{"compound": "N dangling bond backed by three Ga, with the N replaced by S, near the SiO₂/polar Al₀.₂₅Ga₀.₇₅N interfaces", "system": "1.1 Å into the Al0.25Ga0.75N from interface 2, the N face, (000-1), of Al0.25Ga0.75N against SiO2", "method": "HISS", "remark": "one site in one model; a metastable level in HSE06; the carrier is trapped on other atoms nearby; the same calculation in HSE06 missed its lab check", "transition level above valence band of Al0.25Ga0.75N (+2/+1) [eV]": 0.01, "transition level above valence band of Al0.25Ga0.75N (+1/0) [eV]": 0.97}
{"compound": "monoclinic HfO2(010) between Mo(110) electrodes", "system": "H on O's site (1.8 Å into the monoclinic HfO2(010) from the electrode's outer plane; nearest its centre are H at 0.0 Å, Mo at 1.8 Å and Hf at 2.0 Å) in a stack", "method": "PBEsol on r2SCAN geometries", "remark": "atoms' shifts narrowly missed their lab check; one small model of the interface; atoms move off their sites", "initial-state Mo 3d binding-energy shift caused by the defect (one atom 3.5 Å from the defect's centre) [eV]": -0.05, "initial-state Hf 4f binding-energy shift caused by the defect (one atom 3.5 Å from the defect's centre) [eV]": -0.07, "initial-state O 1s binding-energy shift caused by the defect (one atom 3.5 Å from the defect's centre) [eV]": 0.00, "initial-state Hf 4f binding-energy shift caused by the defect (one atom 3.6 Å from the defect's centre) [eV]": 0.04}
{"compound": "amorphous gallium-zinc oxide (5:1 Ga:Zn)", "system": "O atom (bonded to 3 Ga; 2.77 Å from the defect) at an O vacancy (charge +2; the missing O was bonded to 3 Ga; nearest metals Ga at 2.6 Å, Ga at 2.7 Å, Ga at 2.8 Å, Ga at 3.0 Å and Ga at 3.4 Å)", "method": "HSE06 on r2SCAN geometries", "remark": "such values missed their lab check; a learned potential made the glass", "quadrupole coupling C_Q of ¹⁷O [MHz]": 6.30}
{"compound": "Sn_n cluster (n = 5) adsorbed on a 1T-phase HfS₂ monolayer", "system": "unreacted with the surface", "method": "rev-vdW-DF2", "remark": "the same calculation in r2SCAN+rVV10 missed its lab check", "energy of the heaped or upright form less the flat-lying form [eV]": 0.15}
{"compound": "second transition state in the aqueous cleavage of the Si-O bond of Si(OSiH3)2(O⁻)-OSiH3 (a cluster model of SiO2 in an alkali) by OH⁻", "system": "3 further explicit waters, etchant at 1 mol/L, associative path; at this point: Si-O breaks", "method": "B3LYP-D4/C-PCM", "remark": "continuum solvation is poor at so high a charge", "Si-O distance (bond to the leaving group) [Å]": 2.239, "magnitude of the imaginary frequency [cm-1]": 174}
{"compound": "gas-phase proton-transfer reaction Ti(OH)₃F + H₂O → Ti(OH)₄ + HF", "method": "transition-state theory with Eckart tunneling on PBE0-D3(BJ)//ωB97X-D3(BJ)", "remark": "the same calculation in ωB97M-V missed its lab check on rates", "log10 of the rate constant in cm³ molecule⁻¹ s⁻¹ (100 °C, high-pressure limit)": -18.6, "log10 of the rate constant in cm³ molecule⁻¹ s⁻¹ (200 °C, high-pressure limit)": -17.6, "log10 of the rate constant in cm³ molecule⁻¹ s⁻¹ (300 °C, high-pressure limit)": -17.0, "log10 of the rate constant in cm³ molecule⁻¹ s⁻¹ (400 °C, high-pressure limit)": -16.5}
{"compound": "InAl7N8", "space_group": "Cm", "system": "B on In's site, an ordered alloy", "method": "hybrid DFT (HSE06)", "remark": "the host's gap may be too narrow", "transition level above valence band (+1/0) [eV]": 0.60, "transition level below conduction band (+1/0) [eV]": 3.94}
{"compound": "Si(110) capped by a monolayer of H, one on each topmost Si", "system": "etch step (*Si)(*SiH)SiCl2 + Cl(g) → (*SiH)SiCl3 + *Si• (Cl• breaking the Si-Si back bond; once the site has reacted with 1 HCl), 1.25 nm² cell", "method": "rev-vdW-DF2//r2SCAN+rVV10", "remark": "not checked against measurements; other bonds change too; without the halogen atom's spin-orbit coupling", "reaction energy (from the separated reactants to the product) [eV]": -3.08}
{"compound": "gas-phase conversion of ScCl₃ to Sc(SiCl₃)Cl₂ via silylation by Si₂Cl₆ with release of SiCl₄", "method": "r2SCAN-D4//ωB97X-D3(BJ)", "remark": "not checked against measurements; an atom bridges the metal and another atom in the product", "reaction enthalpy at 298 K [kJ/mol]": 59.6}
{"compound": "ordered In₀.₇₅Al₀.₂₅As", "space_group": "P4̄3m", "system": "Sc(In) center, an ordered alloy, with the pure elements as reservoirs", "method": "r2SCAN+rVV10 with HSE06 band edges", "remark": "not checked against measurements", "formation energy with Fermi level in mid gap [eV]": -1.20, "most stable charge with Fermi level in mid gap [e]": 0.00}
{"compound": "In at the Mo/TaN coincidence phase boundary, (110) plane of Mo against the Ta-terminated (0001) plane of WC-type TaN", "system": "substituting on the most open Mo site, one solute atom per 1.05 nm², matched at 15:14 surface cells, rotated by 0.4°, TaN strained by 1.4% and -0.7%", "method": "DFT (r2SCAN)", "remark": "not checked against measurements; an idealized interface, with no sites tried inside the TaN", "segregation energy from a substitutional site in bulk Mo (negative if bound) [eV]": -0.18}
{"compound": "zinc-blende ZnS(110), with one H2S for each top Zn, a third of them split into SH and H", "system": "band of the S-H stretch of weakly hydrogen-bonded SH2 bonded to Zn (the 3rd highest in wavenumber of 4 such; one mode per cell), 1.2 nm² cell", "method": "DFT (PBEsol)", "remark": "not checked against measurements; rough, from few k-points", "infrared intensity (per cell, summed over both in-plane directions) [km/mol]": 2400}
{"compound": "OH-terminated SiO₂(101) (α-cristobalite, single silanols, 4.9 OH nm⁻²)", "system": "etch step (*O)3SiF + HF(g) + H2O(g) → (*O)2SiF2 + *OH + H2O(g) (HF breaking the Si-O back bond, with H2O as the proton's relay; biaxially strained by +2%), 1.70 nm² cell", "method": "HSE06-D3(BJ)//r2SCAN+rVV10 with a ωB97M-V cluster correction", "remark": "not checked against measurements", "co-adsorption energy of both molecules before reaction (negative if bound) [eV]": -1.24, "reaction energy (from the separated reactants to the separated products) [eV]": -0.02, "reaction energy (from the separated reactants to the adsorbed products, before desorption) [eV]": -0.59}
{"compound": "cleavage of the Si–O bond in Si(CH₃)(OH)₂-OSiH₃, a molecular model of low-k organosilicate glass, by the HF₂⁻ ion in water", "system": "2 further explicit waters, etchant at 1 mol/L, associative path", "method": "r2SCAN-D4/SMD//B3LYP-D4", "remark": "this method missed its lab check; the change with temperature is unreliable", "log10 of the Eyring rate per bond in s⁻¹ (80 °C, 1 mol/L of etchant)": 3.6}
{"compound": "OH/H-terminated Si₀.₅Ge₀.₅(100) (OH on Si and H on Ge of each dimer, alternating sides along the row)", "system": "N atom (in C6H18N3Ti; bonded to 2 C and Ti; one of 3 alike) of the adsorbed product of the step O-H* + Ti(NMe2)4 → O-Ti(NMe2)3* + HNMe2, coverage 0.82 per nm²", "method": "PBEsol ΔSCF on r2SCAN+rVV10 geometries", "remark": "its lab check passed, but had no case like this; one random arrangement of the alloy; the product may have lower forms", "core-level N 1s binding energy (from the vacuum level of the adsorbate-free surface, calibrated to one measured line) [eV]": 402.50}
{"compound": "RuTi", "space_group": "Pm3̄m", "system": "Si diffusion via vacancies, on Ti's site, paired with a vacancy of Ti, rich limits set by the pure elements or spontaneous vacancies, ignoring other compounds", "method": "RPBE on r2SCAN geometries", "remark": "the same calculation in r2SCAN missed its lab check; an upper bound; diffusion in real samples may be far faster", "activation energy of diffusion with equilibrium vacancies (Ru-rich) [eV]": 4.43, "activation energy of diffusion with equilibrium vacancies (Ti-rich) [eV]": 5.91}
{"compound": "amorphous Ga2O3", "system": "Ga atom (bonded to 4 O; 2.63 Å from the defect) at an O vacancy holding one H (charge +1; as H on metal; the missing O was bonded to 3 Ga; nearest metals Ga at 1.6 Å, Ga at 2.8 Å, Ga at 3.0 Å, Ga at 3.1 Å and Ga at 3.3 Å)", "method": "HSE06 on r2SCAN geometries", "remark": "such values missed their lab check; a learned potential made the glass", "quadrupole coupling C_Q of ⁷¹Ga [MHz]": 17.6}
{"compound": "amorphous Al₂O₃ on an amorphous InGa₃Zn₂O₈ substrate", "system": "O atom (bonded to 2 Al at 1.76 to 1.78 Å and 1 Ga at 1.85 Å; 2.0 Å from the defect's centre; 0.5 Å into the amorphous Al2O3 from the interface) at an O vacancy (charge +2; 1.9 Å into the amorphous Al2O3 from the interface) in a stack", "method": "HSE06 ΔSCF", "remark": "atoms' shifts narrowly missed their lab check; one small model of the interface", "core-level O 1s binding-energy shift (relative to the mean line inside the amorphous Al2O3 without the defect) [eV]": 0.78}
{"compound": "bare Ta(110)", "system": "ordered monolayer of the phosphonic acid C18H39O3P (R-PO(OH)2 → RPO3* + H2, R = octadecyl), 3.72 molecules per nm², 2 per cell", "method": "rev-vdW-DF2", "remark": "not checked against measurements", "reaction energy per molecule (from the uncoated surface and the gas, negative if favourable) [eV]": -5.52, "reaction energy per area (from the uncoated surface and the gas, negative if favourable) [eV/nm²]": -20.6, "work function of the uncoated surface [eV]": 5.05}
{"compound": "HfC", "space_group": "Fm-3m", "system": "in tension along [100], other stresses relaxed", "method": "DFT (r2SCAN)", "volume change (at 1% tensile strain) [%]": 0.7, "volume change (at 2.5% tensile strain) [%]": 1.6, "volume change (at 5% tensile strain) [%]": 3.3, "volume change (at 7.5% tensile strain) [%]": 5.0}
{"compound": "parallel-plate capacitor of wurtzite-type Al₀.₆₇Sc₀.₃₃N(0001) with both Pt(111) plates grounded", "system": "8 cation planes thick, ordered alloy with zigzag chains of the rarer cation, fcc Pt strained to fit the film, abrupt single-domain model, with Mo in place of the metal of the electrode's first plane at its top interface, polarized away from the top interface, at the interface that the polarization points away from", "method": "r2SCAN+rVV10", "remark": "not checked against measurements; an electrode reconstructed", "areal density of contacts from the film's Sc to the electrode's Mo [per nm²]": 14.5, "shortest length of contacts from the film's Sc to the electrode's Mo [Å]": 2.69, "mean length of contacts from the film's Sc to the electrode's Mo [Å]": 3.18}
{"compound": "monoclinic O₂Zr", "system": "Ru(Zr) center, charge -3, spin 1/2, about C1 symmetry, nucleus: O with 1 Ru at 2.06 Å and 3 Zr at 2.10 to 2.22 Å, 2.06 Å from the atom with the most spin", "method": "hybrid DFT (HSE06)", "remark": "this charge is never the stable one", "principal ¹⁷O hyperfine value (smallest in size) [MHz]": -2.64, "principal ¹⁷O hyperfine value (middle in size) [MHz]": -4.12, "principal ¹⁷O hyperfine value (largest in size) [MHz]": -22.6, "core-polarization part of the isotropic ¹⁷O hyperfine coupling [MHz]": 4.01}
{"compound": "Ba-substituted m-phase Hf₀.₅Zr₀.₅O₂ (P21/c) with a Ba cation fraction of 3.12% and a compensating O-vacancy fraction of 1.56%", "system": "clamped to the polar phase's (001) plane at -2% biaxial strain, in its own lowest orientation, one quasi-random Zr16Hf15BaO63 cell", "method": "r2SCAN+rVV10", "remark": "not checked against measurements", "energy relative to the polar Pca21 film [meV per formula unit]": -15.4}
{"compound": "amorphous phase of GeSe", "system": "one H2O molecule, at one cell's bottleneck, in a ring of 8 Ge and 6 Se atoms, centred 2.29 Å from the nearest atom of the undisturbed glass, closest contact O to Ge 2.09 Å, at the transition state", "method": "r2SCAN+rVV10", "remark": "a learned potential made the glass; a lower path may be missing", "harmonic wavenumber of the guest with the glass held still (7th highest mode) [cm-1]": 330, "harmonic wavenumber of the guest with the glass held still (8th highest mode) [cm-1]": 260}